Simulation summary

formula  system  functional  remark  energy of the transition state with respect to the separated reactants [eV]  barrier height measured from the adsorbed state [eV]
amorphous HfO2 surface with 6.7 F atoms per nm²  reaction [C4H9S]* + MoO2Cl2 → Cl* + [C4H9S]MoO2Cl at a full inhibitor layer of butanethiol (bound by BuSH + F* → C4H9S* + HF; 4.2 per nm²), less one molecule per cell,, cell footprint 1.19 nm²  optB88-vdW//r2SCAN+rVV10  not checked against measurements; from a constrained structure, not a true saddle; one patch of a glass that a learned potential made; the slab has a lower form; the true top may be higher  -0.42  0.67